When the Ti_Hf–Y_Hf center in HfZrO4 (space group Pc) (polar orthorhombic phase, Hf and Zr in alternate (001) planes, charge 0, spin 1/2, about C1 symmetry, nucleus: Ti with 7 O at 1.87 to 2.35 Å, part of the defect, 2.14 Å from the atom with the most spin) is calculated with HSE (remark: transition-metal guests' couplings missed their lab check; a lower, rearranged state exists; the orbital term is left out, and may be large), the A_dip(⁴⁷Ti) (A∥ = A_iso + 2A_dip) is -0.26 MHz. We ran HSE06 ΔSCF on r2SCAN geometries on an amorphous mixed oxide of indium, gallium and zinc in the atomic proportions 1:4:1 (defects: none) (remark: such values missed their lab check; a learned potential made the glass) and found that its sample-minus-crystalline In2O3 shift in the mean O 1s − In 3d binding-energy difference, max over 8 quenched samples is 0.28 eV, its sample-to-sample variation (1σ) of the shift in the average O 1s minus In 3d binding-energy separation for 8 quenched samples is 0.06 eV, its shift of the mean BE(O 1s) − BE(Zn 2p) versus crystalline ZnO, averaged over 8 quenched samples is -0.14 eV, its lowest value over 8 quenched samples of the change in the mean O 1s less Zn 2p binding-energy difference relative to crystalline ZnO is -0.31 eV, its sample-minus-crystalline ZnO shift in the mean O 1s − Zn 2p binding-energy difference, max over 8 quenched samples is 0.01 eV and its sample-to-sample variation (1σ) of the shift in the average O 1s minus Zn 2p binding-energy separation for 8 quenched samples is 0.1 eV. When wurtzite Zn0.67Mg0.33O doped with Si (4.17% of cation sites), charge-compensated by cation vacancies (4.17% of cation sites) (fully relaxed, single Zn28Mg16Si2O48 SQS) is calculated with GGA-PBEsol (remark: not checked against measurements), the kt2 (electromechanical coupling) is 13.3 %. We ran r2SCAN molecular dynamics on a knocked-on molybdenum atom in MoS2 (2H polytype, coordinated by 6 S, 150-atom supercell, T = 0 K, r2SCAN+rVV10 lattice parameters, recoil direction about 3° from [0001] and 48° from the direction to a bonded neighbor, impact parameter 0.2 Å with the S atom 4.7 Å ahead) (remark: not checked against measurements; run without spin, though a magnetic state lies lower) and found that its stored defect energy after relaxation (15.7 eV PKA) is 7.30 eV. We ran rev-vdW-DF2 on the band of the bend of CH bonded to two C and Zr (mixed with the rock of CH3 bonded to N; the 3rd highest in wavenumber of 6 such; 2 modes per cell) at the reacting site after the step O-SiMe3* + ZrCp(NMe2)3 → O-Zr(C5H5)(NMe2)2* + SiMe3(NMe2) (earlier: SiMe3(NMe2) binds at O-H and loses NMe2 as HNMe2) on α-cristobalite SiO2(101) surface with 4.9 single silanol groups per nm² (1.6 nm² supercell) (remark: such values missed their lab check in r2SCAN+rVV10; the product may have lower forms) and found that its intensity-weighted harmonic frequency ΣI_iω_i/ΣI_i is 1064 cm-1. When CH3CH(CH2)OH adsorbed on the Pt(111) surface is calculated with r2SCAN+rVV10//rev-vdW-DF2 (remark: the same calculation in rev-vdW-DF2 missed its lab check), the formation energy (gas-phase references: CH4, H2O, H2) is 1.75 eV. When an In atom (bonded to 6 O; 3.58 Å from the defect) at an O vacancy holding two H (charge +2; as one H on metal and a hydroxyl; the missing O was bonded to 3 In and 1 Ga; nearest metals Ga at 2.0 Å, In at 2.1 Å, In at 2.2 Å, In at 2.4 Å and In at 3.6 Å) in amorphous In-Ga-O with In:Ga = 3:1 is calculated with LAK on r2SCAN geometries (remark: such values missed their lab check, which had only other elements; a learned potential made the glass; the sign means little, as η is near 1), the indium-115 quadrupolar coupling C_Q is 213 MHz. When the O_i–O_i center in cubic Y2O3 (charge -1, spin 1/2, about C1 symmetry, nucleus: Y with 7 O at 2.22 to 2.47 Å, 2.31 Å from the atom with the most spin) is calculated with DD-PBE0 on HSE06 geometries (remark: this charge is never the stable one; the isotropic part lacks core polarization), the ⁸⁹Y Fermi contact coupling a_iso is -7.94 MHz and the A_dip(⁸⁹Y) (A∥ = A_iso + 2A_dip) is -2.44 MHz.